* LuCuMgTe3 (space group R3m): r2SCAN magnetic moment 0.00 Bohr magnetons per atom
* Th3RuPt2Al3 (space group P-62c): r2SCAN average volume per atom 20.9 Å^3/atom
* Pr6Fe13Cu (space group I4/mcm): r2SCAN (remark: 4f moments left out) maximum local magnetic moment 2.90 μ_B, μ_0M_s 0.97 T, modulus of the electron spin polarization P(EF) 35 %, min(E_non-FM) − EFM 146 meV per magnetic atom
* Hf3Co3Ga3H2 (space group P-62m): r2SCAN magnetic moment 0.06 Bohr magnetons per atom
* AgGaSiTe4 (space group I-4): HSE06 calculated E_gap 1.97 eV
* ZnMo2Re2S8 (space group Imm2): r2SCAN D_calc 6.48 g cm⁻³, energy relative to competing phases 4 meV per atom, cohesive energy (E_coh) 4.80 eV per atom
* CaFeN2 (space group I-42d): PBE D_calc 4.14 g cm⁻³, cohesive energy (E_coh) 4.77 eV per atom, density of states at the Fermi energy 0.49 per eV per atom
* Ni2PdO3 (space group P-3m1): r2SCAN+U maximum local magnetic moment 1.63 μ_B, μ_0M_s 0.00 T
* potassium monoxide (space group I41/amd): HSE06 formation energy -0.91 eV per atom; vs experimental value: K2O (anti-fluorite, Fm-3m): formation enthalpy = -86.4 kcal/mol (298 K)
* KTa2O4F3 (space group I4/mmm): HSE06 calculated E_gap 3.56 eV
* Hf4Re5Be3 (space group P63/mmc): r2SCAN average volume per atom 15.8 Å^3/atom
* CsNaP3 (space group Fmmm): HSEsol calculated E_gap 1.18 eV